Calculated properties

ordered Hf0.5Zr0.5O2 (space group Pc, monoclinic), defect pair of a C substitutional on O and a F substitutional on O, polar orthorhombic phase, Hf and Zr in alternate (001) planes, charge 0, spin 1/2, on the O site with 1 Hf and 2 Zr at a mean 2.11 Å and the O site with 2 Hf and 2 Zr at a mean 2.19 Å, about C1 symmetry, nucleus: Zr with 6 O at 2.04 to 2.32 Å and 1 C at 2.22 Å, 2.22 Å from the atom with the most spin
functional: DD-PBE0 on HSE06 geometries
remark: this charge is never the stable one
⁹¹Zr quadrupole coupling constant CQ: -20.3 MHz
atomic spin population (Voronoi partitioning): 0.060 electrons

monoclinic ZrO2 (space group P21/c), Si on Zr's site next to a vacancy of O, charge -1, spin 1/2, on the O site with 3 Zr at a mean 2.09 Å, about C1 symmetry, nucleus: Zr with 7 O at 2.04 to 2.29 Å, 3.41 Å from the atom with the most spin
functional: r²SCAN on HSE06 geometries
⁹¹Zr quadrupole coupling constant CQ: -21.1 MHz
atomic spin population (Voronoi partitioning): 0.013 electrons